Calculated properties

Task: estimate the r2SCAN meta-GGA result for InAl₂P₃ [Imm2] (under 2 GPa).
Answer: volume 22 Å³ per atom